{"formula": "rearranged form of amorphous Si3N4 with NH2 and NH", "case": "one impact of a neutral 25 eV He atom, incident along the normal, on a line that passes 1.12 Å from N 4.2 Å below the top and 0.41 Å from Si 5.2 Å below the top, slab at 0 K", "xc": "r2SCAN molecular dynamics", "remark": "the pseudopotentials make the closest collision's repulsion too low; one trajectory, not a mean; a learned potential made the glass", "highest recoil energy among the slab's hydrogen atoms [eV]": 0.97}
{"formula": "pristine Ru(0001)", "case": "band of the symmetric N-C stretch of CH3 bonded to N (one mode per cell) at the reacting site before the step NMe2* → NMe* + CH3* (earlier: NMe2 is adsorbed alone), 1.0 nm² cell", "xc": "rev-vdW-DF2", "remark": "not checked against measurements", "IR intensity per cell with the field normal to the surface [km/mol]": 5.1}
{"formula": "Ta3N5", "sg": "Cmcm", "case": "vanadium (V, which isn't a vacancy) on Ta's site, on the 8f site with 6 N neighbours at a mean 2.09 Å", "xc": "HSE06", "V–N nearest-neighbour bond length for charge -2 [Å]": 2.01, "off-centre displacement of the V atom at charge -2 [Å]": 0.07}
{"formula": "AlAs", "case": "V(As)–Be(Al) pair, charge +2, C3v symmetry, local vibrational mode: the highest of 2 found about its light atoms, 2-fold degenerate", "xc": "HSE06 at r2SCAN's lattice", "harmonic frequency calculated in the 64-atom host supercell with one k-point [cm-1]": 566}
{"formula": "reactant complex of the gas-phase abstraction MoH2(EtCp)2 + CH3 → MoH2(cyclo[C(CHCH3)CHCHCHCH])(EtCp) + CH4", "case": "doublet", "xc": "ωB97X-D3(BJ)", "molar entropy at 298 K and 1 bar referenced to the isolated reactants [J/(mol K)]": -95.4, "Σq_Hirshfeld (atoms of reactant 1) [e]": 0.01, "net spin population on the first reactant fragment": 0.02}
{"formula": "SiH2Cl2* → SiHCl2* + H* on the Ni-terminated (100) surface of δ-Ni2Si (b < a < c setting) with 2.9 PF3/nm² preadsorbed", "case": "1.05 nm² cell", "xc": "r2SCAN+rVV10//rev-vdW-DF2", "remark": "not checked against measurements; the layer rearranges into a higher form than its reference, and a lower one may exist; it may split as it lands", "ΔE of reaction with adsorbates at infinite separation [eV]": -0.52}
{"formula": "gas-phase reaction MoCp2 + SiF(OH)(OSiH3)2 → MoH(OSiF(OSiH3)2)Cp2", "case": "second reactant: a molecular model of a silanol beside a fluoride; surface modeled: silica", "xc": "ωB97M-V//ωB97X-D3(BJ)", "Eckart tunnelling correction κ at 100 °C for the highest transition state in the singlet channel": 2.7, "Eckart tunnelling correction κ at 200 °C for the highest transition state in the singlet channel": 1.8, "Eckart tunnelling correction κ at 300 °C for the highest transition state in the singlet channel": 1.5, "Eckart tunnelling correction κ at 400 °C for the highest transition state in the singlet channel": 1.3}
{"formula": "NbAl3", "sg": "I4/mmm", "case": "Pd(Nb)", "xc": "optB86b-vdW on r2SCAN geometries", "remark": "not checked against measurements", "Pd impurity formation energy, referenced to bulk Pd and bulk Nb [eV]": 0.54}